α-cristobalite SiO2(101) with 4.9 F per nm², etch step (*O)3SiF + H(g) → (*O)2SiHF + *O• (H• breaking the Si-O back bond, from the Si side), 1.63 nm² cell / RPBE//r2SCAN+rVV10 (remark: r2SCAN+rVV10 missed its lab check on barriers; a lower path may exist; semilocal DFT tends to lower or remove radicals' barriers; the saddle may be that of another motion) / activation energy from the adsorbed state: 1.56 eV
clean Ge(111)-2×2 with adatoms, reaction SiH3CH3(g) → SiH3* + CH3* (dissociative adsorption; SiH3 goes to the Ge rest atom and CH3 to the Ge adatom) at an adatom and the nearest rest atom (bare Ge and bare Ge), 1.66 nm² cell / r2SCAN+rVV10 (remark: this method missed its lab check on barriers) / activation energy from the adsorbed state: 1.61 eV / relative energy of the transition state (zero = separated reactants): 1.28 eV / reverse reaction barrier: 2.15 eV / max(E$_j$ − E$_i$) over all states i and later states j of the reaction path: 1.61 eV
Si(100)-(2×1):Cl with one Cl on each dimer atom, etch step (*Si)2SiCl2 + Br(g) → (*Si)SiBrCl2 + *Si• (Br• breaking the Si-Si back bond; once the site has reacted with 1 Cl2), simulation cell with a 1.18 nm² cross-section parallel to the surface / HSE06-D3(BJ)//r2SCAN+rVV10 with a CCSD(T) cluster correction (remark: this method missed its lab check on barriers; includes the strain of a crowded layer; semilocal DFT tends to lower or remove radicals' barriers; the path was followed in a higher electronic state) / activation energy from the adsorbed state: 0.31 eV / E$_a$,rev: 1.89 eV